Computed values

Within r²SCAN, Li₂Ge₂Te₃ in R-3m, no. 166 is found to have a net magnetic moment μ of 0.00 Bohr magnetons per atom.
SnMo₂O₈ in C2, no. 5 was studied in vdW-DF3-opt2, where its net magnetic moment μ equals 0.00 Bohr magnetons per atom.
Within HSE, magnesium selenate (MgSeO₄) in Cmcm, no. 63 is found to have a net magnetic moment μ of 0.00 Bohr magnetons per atom.
Ra(N₃)F in P4/nmm, no. 129 was studied in HSE, where its net magnetic moment μ equals 0.00 Bohr magnetons per atom.
Cs₄K₂Ti₂O₇ in P2₁/c, no. 14 was studied in r²SCAN, where its net magnetic moment μ equals 0.00 Bohr magnetons per atom.
CuAsS2 in Pnma was studied in r2SCAN+rVV10, where its net magnetic moment μ equals 0.00 Bohr magnetons per atom.
Li3CuH4 in I-42m was studied in HSE, where its net magnetic moment μ equals 0.00 Bohr magnetons per atom.
Within r²SCAN, NaCuIn₂Te₄ in I-4, no. 82 is found to have a net magnetic moment μ of 0.00 Bohr magnetons per atom.
Within r2SCAN+rVV10, ordered Hg₀.₁₂₅Cd₀.₈₇₅Te in F-43m, no. 216 is found to have a net magnetic moment μ of 0.00 Bohr magnetons per atom.
CsAg3Hg2SnAs4Te2Se10 in P1 was studied in r2SCAN+rVV10, where its net magnetic moment μ equals 0.00 Bohr magnetons per atom.
Within r²SCAN, Al₂SiO₅ in Imm2, no. 44 is found to have a net magnetic moment μ of 0.00 Bohr magnetons per atom.
Nb₃TeIBr₃Cl₃ in P-3m1, no. 164 was studied in r2SCAN+rVV10, where its net magnetic moment μ equals 0.00 Bohr magnetons per atom.
Within HSE, zinc diphosphate (Zn₂P₂O₇) in P-1, no. 2 is found to have a net magnetic moment μ of 0.00 Bohr magnetons per atom.
Within r²SCAN, Re₃Ru₂OsB₉ in R3m, no. 160 is found to have a net magnetic moment μ of 0.00 Bohr magnetons per atom.
Within r²SCAN, Ba₂BiZnO₆ in Fm-3m, no. 225 is found to have a net magnetic moment μ of 0.10 Bohr magnetons per atom.
Within HSEsol, ordered K₁.₅Na₁.₅ScIn₂O₆ in C2/m, no. 12 is found to have a net magnetic moment μ of 0.00 Bohr magnetons per atom.
Ti₃O₃N₂ in Cmcm, no. 63 was studied in HSE, where its net magnetic moment μ equals 0.00 Bohr magnetons per atom.
Within r²SCAN, YbS₂ in Pa-3, no. 205 is found to have a net magnetic moment μ of 0.00 Bohr magnetons per atom.
Within r²SCAN, Mg₄Ni₆Ge₂AsO₁₆ in R3m, no. 160 (remark: the magnetic order is undecided) is found to have a net magnetic moment μ of 0.00 Bohr magnetons per atom.
Sr2Ga2O5 in Pbca was studied in HSE, where its net magnetic moment μ equals 0.00 Bohr magnetons per atom.
Within r²SCAN, Li₇Sr₃Mg₃O₃F₁₃ in P4/nmm, no. 129 is found to have a net magnetic moment μ of 0.00 Bohr magnetons per atom.
Within r²SCAN, Sc₄Ge₂O₄Te in C2/c, no. 15 is found to have a net magnetic moment μ of 0.00 Bohr magnetons per atom.
Within r²SCAN, Ba2MgSb2O8 in C2/m is found to have a net magnetic moment μ of 0.00 Bohr magnetons per atom.
Within r²SCAN, silicon sesquioxide (Si₂O₃) in P-62c, no. 190 is found to have a net magnetic moment μ of 0.00 Bohr magnetons per atom.
MgPtO₃ in P2₁/c, no. 14 was studied in r²SCAN, where its net magnetic moment μ equals 0.00 Bohr magnetons per atom.
K3B2As3 in Cmcm was studied in HSE, where its net magnetic moment μ equals 0.00 Bohr magnetons per atom.
C14 VBe2 in P63/mmc was studied in r²SCAN (remark: the magnetic order is undecided), where its net magnetic moment μ equals 0.00 Bohr magnetons per atom.
Within r²SCAN, zinc-blende manganese(II) telluride is found to have a net magnetic moment μ of 0.00 Bohr magnetons per atom.
Within r2SCAN+rVV10, Rb₂PbCl₂F₂ in Pnma, no. 62 is found to have a net magnetic moment μ of 0.00 Bohr magnetons per atom.
Within r2SCAN+rVV10, LiAlGe₅ in C2, no. 5 is found to have a net magnetic moment μ of 0.00 Bohr magnetons per atom.
Within r²SCAN, BaNiO3 in Pnma is found to have a net magnetic moment μ of 0.00 Bohr magnetons per atom.
Within r²SCAN, Cu5AlSi in Cm is found to have a net magnetic moment μ of 0.00 Bohr magnetons per atom.